First-principles data

Calculations on In4PSb3 (space group No. 215) with r²SCAN yield a frequency of the highest optical mode at Γ in the computed cell of 274.4 cm⁻¹ and an enthalpy of mixing ΔH_mix from the F-43m end members InP and InSb of 36.77 meV/atom.
With PET-MAD-S 1.6 (machine-learned potential), we obtain for BrCl3CsGeRb (space group No. 44) a frequency of the highest optical mode at Γ in the computed cell of 200.9 cm⁻¹.
With r²SCAN+D4, we obtain for AlGa2InP4 (space group No. 82) a frequency of the highest optical mode at Γ in the computed cell of 429.2 cm⁻¹ and an enthalpy of mixing ΔH_mix from the I-42m end members In3AlP4 and Ga3AlP4 of 10.23 meV/atom.
Calculations on zinc-blende GaN with r²SCAN yield a frequency of the highest optical mode at Γ in the computed cell of 688.1 cm⁻¹.